First-principles data

r2SCAN on HSE06 geometries gives C_i–P_Si in 4H-SiC (4H polytype, charge +1, spin 1, on the hexagonal site of Si, about Cs symmetry, nucleus: C with 1 C at 1.36 Å and 2 Si at 1.79 Å, part of the defect and with the most spin) a spin density integrated over the atom's Voronoi cell of 0.698 electrons. HSE06 predicts that H_i–v_Si in Si-I (charge 0, spin 1/2, about Cs symmetry, nucleus: Si with 4 Si at 2.35 to 2.36 Å, 3.81 Å from the atom with the most spin, mean of 2 alike) has a spin density integrated over the atom's Voronoi cell of 0.037 electrons, a s-orbital spin population in the atom's PAW sphere of 0.003 electrons, a spin-up minus spin-down p occupation in the atom's PAW sphere of 0.013 electrons and an atomic d spin population ρd (PAW sphere) of 0.001 electrons. r2SCAN on HSE06 geometries gives Mo_i in baddeleyite-type HfO2 (charge -1, spin 1/2, about C1 symmetry, nucleus: Hf with 7 O at 2.12 to 2.27 Å and 1 Mo at 2.53 Å, 2.53 Å from the atom with the most spin) a spin density integrated over the atom's Voronoi cell of -0.011 electrons. HSE06 predicts that As_Si–Al_Si in α-quartz SiO2 (charge +1, spin 1/2, about C1 symmetry, nucleus: Al with 4 O at 1.68 to 1.81 Å, part of the defect, 1.81 Å from the atom with the most spin) (remark: HSE06, which gave the structure, may spread the hole too far) has a spin density integrated over the atom's Voronoi cell of -0.013 electrons, a s-orbital spin population in the atom's PAW sphere of -0.003 electrons, a spin-up minus spin-down p occupation in the atom's PAW sphere of -0.007 electrons and an atomic d spin population ρd (PAW sphere) of -0.004 electrons.